DFT results

- Si(100)-(2×1) with 0.5 ML NH2 and 0.5 ML H (one of each on every dimer, NH2 all on one side of the row), band of the scissor of NH2 bonded to Si (2 modes per cell) at the reacting site after the step N-H* + HfCl4 → N-HfCl3* + HCl, in-plane cell area of 1.2 nm²: rev-vdW-DF2 (remark: not checked against measurements; the product may have lower forms) infrared intensity (per cell, field normal to the surface) 18 km/mol
- SiO2 (amorphous, surface OH: 4.1 nm⁻²), band of the antisymmetric deformation of CH3 bonded to Si (2 modes per cell) at the reacting site after the step O-H* + SiMe2(NMe2)2 → O-SiMe(NMe2)2* + CH4, in-plane cell area of 1.5 nm²: rev-vdW-DF2 (remark: not checked against measurements; one small patch, and a learned potential made the glass; the product may have lower forms) infrared intensity (per cell, field normal to the surface) 2.6 km/mol